{"compound": "gas-phase dissociation InMe3(NCMe)⁻ → InMe2(NCMe) + CH3⁻", "system": "NCMe: acetonitrile", "method": "ωB97M-V//ωB97X-D3(BJ)", "remark": "not checked against measurements", "reaction energy for dissociation at 0 K [eV]": 2.90}
{"compound": "N + OH⁻ dissociation channel of gaseous N(OH)⁻", "method": "ωB97M-V//ωB97X-D3(BJ)", "remark": "not checked against measurements; more diffuse functions might bind the anion more; the ion is at best metastable", "reaction energy for dissociation at 0 K [eV]": 1.27}
{"compound": "gas-phase dissociation GeMe2Br2⁻ → GeMeBr2 + CH3⁻", "method": "ωB97M-V//ωB97X-D3(BJ)", "remark": "not checked against measurements", "reaction energy for dissociation at 0 K [eV]": 4.18}
{"compound": "gas-phase dissociation SiBr(OMe)⁺ → Si(OMe)⁺ + Br", "method": "ωB97M-V//ωB97X-D3(BJ)", "remark": "not checked against measurements", "reaction energy for dissociation at 0 K [eV]": 0.99}
{"compound": "dissociation of gaseous SiH(NCO)⁻ into SiH and NCO⁻", "method": "ωB97M-V//ωB97X-D3(BJ)", "remark": "not checked against measurements", "reaction energy for dissociation at 0 K [eV]": 2.36}
{"compound": "breakup of the free negative ion MoOCl(NH2)⁻ into MoCl(NH2) and O⁻ fragments", "method": "ωB97M-V//ωB97X-D3(BJ)", "remark": "not checked against measurements", "reaction energy for dissociation at 0 K [eV]": 6.52}
{"compound": "gas-phase dissociation InCl2(OEt)⁺ → InCl(OEt)⁺ + Cl", "method": "ωB97M-V//ωB97X-D3(BJ)", "remark": "not checked against measurements; the ion is at best metastable", "reaction energy for dissociation at 0 K [eV]": 1.95}
{"compound": "gas-phase dissociation MoCp2(OMe)⁺ → MoCp(OMe) + Cp⁺", "method": "ωB97M-V//ωB97X-D3(BJ)", "remark": "not checked against measurements", "reaction energy for dissociation at 0 K [eV]": 6.03}
{"compound": "the gas-phase dissociation Si(CH2Ph)F3⁺ → SiF3 + CH2Ph⁺", "method": "ωB97M-V//ωB97X-D3(BJ)", "remark": "not checked against measurements", "reaction energy for dissociation at 0 K [eV]": 2.23}
{"compound": "the gas-phase dissociation GeH(OH)3⁺ → GeH(OH)2 + OH⁺", "method": "ωB97M-V//ωB97X-D3(BJ)", "remark": "not checked against measurements", "reaction energy for dissociation at 0 K [eV]": 6.74}
{"compound": "unimolecular decomposition of the free MoCl3Br2 cation to Cl + MoCl2Br2⁺", "method": "ωB97M-V//ωB97X-D3(BJ)", "remark": "not checked against measurements; a ground state's spin is unsure", "reaction energy for dissociation at 0 K [eV]": 1.17}
{"compound": "breakup of the free negative ion CFClI2⁻ into CFI2 and Cl⁻ fragments", "method": "ωB97M-V//ωB97X-D3(BJ)", "remark": "not checked against measurements", "reaction energy for dissociation at 0 K [eV]": 1.28}
{"compound": "RuF2 + H⁺ dissociation channel of isolated RuHF2⁺", "method": "ωB97M-V//ωB97X-D3(BJ)", "remark": "not checked against measurements", "reaction energy for dissociation at 0 K [eV]": 5.19}
{"compound": "Al(OH)2 + Cl⁺ dissociation channel of isolated AlCl(OH)2⁺", "method": "ωB97M-V//ωB97X-D3(BJ)", "remark": "not checked against measurements", "reaction energy for dissociation at 0 K [eV]": 7.07}
{"compound": "breakup of the free negative ion FeF(CO)⁻ into Fe(CO) and F⁻ fragments", "method": "ωB97M-V//ωB97X-D3(BJ)", "remark": "not checked against measurements; spin-contaminated; a ground state's spin is unsure", "reaction energy for dissociation at 0 K [eV]": 3.74}
{"compound": "the gas-phase dissociation AlMePh⁺ → AlMe⁺ + Ph", "method": "ωB97M-V//ωB97X-D3(BJ)", "remark": "not checked against measurements", "reaction energy for dissociation at 0 K [eV]": 4.01}
{"compound": "gas-phase dissociation GeCl4(NHMe2)⁺ (in loosely held pieces) → GeCl4 + HNMe2⁺", "method": "ωB97M-V//ωB97X-D3(BJ)", "remark": "not checked against measurements", "reaction energy for dissociation at 0 K [eV]": 0.38}
{"compound": "gas-phase dissociation GaMe(tBu)⁺ → Ga(tBu)⁺ + CH3", "method": "ωB97M-V//ωB97X-D3(BJ)", "remark": "not checked against measurements", "reaction energy for dissociation at 0 K [eV]": 2.51}
{"compound": "the gas-phase dissociation ZrCpH2⁻ → ZrCpH + H⁻", "method": "ωB97M-V//ωB97X-D3(BJ)", "remark": "not checked against measurements", "reaction energy for dissociation at 0 K [eV]": 2.92}
{"compound": "the gas-phase dissociation Ru(allyl)(CO)2⁺ → Ru(CO)2 + allyl⁺", "method": "ωB97M-V//ωB97X-D3(BJ)", "remark": "not checked against measurements", "reaction energy for dissociation at 0 K [eV]": 4.01}
{"compound": "La(SiH3)Cl⁻ formation by gas-phase elimination of atomic Cl from La(SiH3)Cl2⁻", "method": "ωB97M-V//ωB97X-D3(BJ)", "remark": "not checked against measurements", "reaction energy for dissociation at 0 K [eV]": 5.56}
{"compound": "the gas-phase dissociation TiCl2(NH3)⁻ → TiCl(NH3)⁻ + Cl", "method": "ωB97M-V//ωB97X-D3(BJ)", "remark": "not checked against measurements; a ground state's spin is unsure; spin-contaminated", "reaction energy for dissociation at 0 K [eV]": 5.00}
{"compound": "gas-phase fragmentation Ta(CF3)Cl4⁺ → Ta(CF3)Cl3⁺ + Cl with rearrangement of the fragment ion", "method": "ωB97M-V//ωB97X-D3(BJ)", "remark": "not checked against measurements", "reaction energy for dissociation at 0 K [eV]": 1.28}
{"compound": "the gas-phase dissociation MoH(CO)2⁺ → Mo(CO)2 + H⁺", "method": "ωB97M-V//ωB97X-D3(BJ)", "remark": "not checked against measurements; a ground state's spin is unsure", "reaction energy for dissociation at 0 K [eV]": 9.02}
{"compound": "gas-phase dissociation SnH2Et2⁻ → SnH2Et + C2H5⁻", "method": "ωB97M-V//ωB97X-D3(BJ)", "remark": "not checked against measurements; the ion is at best metastable", "reaction energy for dissociation at 0 K [eV]": 2.33}
{"compound": "breakup of the free negative ion MoFCl⁻ into MoF and Cl⁻ fragments", "method": "ωB97M-V//ωB97X-D3(BJ)", "remark": "not checked against measurements", "reaction energy for dissociation at 0 K [eV]": 2.35}
{"compound": "gas-phase dissociation MoCp2Br2⁻ (in loosely held pieces) → MoCp2Br + Br⁻", "method": "ωB97M-V//ωB97X-D3(BJ)", "remark": "not checked against measurements", "reaction energy for dissociation at 0 K [eV]": 0.91}
{"compound": "gas-phase dissociation SiH2(iPr)⁺ → SiH2⁺ + iPr", "method": "ωB97M-V//ωB97X-D3(BJ)", "remark": "not checked against measurements", "reaction energy for dissociation at 0 K [eV]": 4.54}
{"compound": "the gas-phase dissociation Pt(MeCp)Me⁻ (rearranged) → PtMe + MeCp⁻", "method": "ωB97M-V//ωB97X-D3(BJ)", "remark": "not checked against measurements", "reaction energy for dissociation at 0 K [eV]": 2.19}
{"compound": "splitting of Si(NCO)3⁺ in vacuum into neutral Si(NCO)2 and the NCO cation", "method": "ωB97M-V//ωB97X-D3(BJ)", "remark": "not checked against measurements", "reaction energy for dissociation at 0 K [eV]": 7.67}
{"compound": "breakup of the free negative ion CH3CHF⁻ into CH3CF and H⁻ fragments", "system": "parent molecule: 1-fluoroethyl radical", "method": "ωB97M-V//ωB97X-D3(BJ)", "remark": "not checked against measurements", "reaction energy for dissociation at 0 K [eV]": 2.98}
{"compound": "gas-phase dissociation SnMeF3⁺ → SnF3 + CH3⁺", "method": "ωB97M-V//ωB97X-D3(BJ)", "remark": "not checked against measurements", "reaction energy for dissociation at 0 K [eV]": 1.26}